| formula | space group | case | theory | remark | result |
|---|---|---|---|---|---|
| Ge₅Sn | R32 | - | PBE | - | formation energy 0.34 eV atom⁻¹ |
| ordered Hf₀.₂₅Zr₀.₂₅Ti₀.₅Si | Pm | -1.5% uniaxial deformation along [001] | PBE | - | maximum distance from Hf to its first-shell neighbors 2.818 Å; average transverse strain 0.431 % |
| Ti2CoNiSi2 | Amm2 | -3% biaxial strain in the (010) plane | PBEsol | - | maximum distance from Co to its first-shell neighbors 2.897 Å; out-of-plane strain normal to (010) 2.668 % |
| Ba2Si | Fm-3m | - | r2SCAN+D3(BJ) | - | ν_VRH 0.280; aggregate compressional wave velocity VP 3.160 km/s; transverse elastic wave velocity in the polycrystal 1.746 km/s; elastic-constant Debye temperature TD 166.2 K |
| Co₂HfWO₈ | Amm2 | - | PET-OMat-S (machine-learned potential) | not the ground state | lowest optical phonon frequency at Γ (imaginary shown as negative) 69.71 cm^-1 |
| Ge₂ZrSnO₆ | R3m | - | PBEsol | - | static relative permittivity 15.7 |
| tin selenide | - | 2D form, strained +3% along both in-plane axes | PBE | - | ionization energy 4.93 eV |
| ordered SnS₀.₂₅Se₀.₂₅Te₀.₅ | Pm | (001) in-plane biaxial strain of +1.6%, no out-of-plane cell relaxation | HSE06 | - | theoretical lowest direct bandgap 1.294 eV |
| ordered Sn₀.₁₂₅Si₀.₈₇₅C | R3m | applied [0001]–[1-100] shear of +2.4% | revTPSS | - | theoretical lowest direct bandgap 2.069 eV |
| Ta₂NbC₃ | P-3m1 | - | LDA | - | formation energy -0.66 eV atom⁻¹ |
| rock-salt SiC | Fm-3m | - | PBEsol | - | N(E) within ~0.2 eV of EF 0.146 states/eV per atom; ΔE relative to P3m1 661.1 meV atom⁻¹ |
| Zr₃Co₂Ni₂Si₅ | Pmm2 | - | PBE | - | N(E) within ~0.4 eV of EF 0.387 states/eV per atom |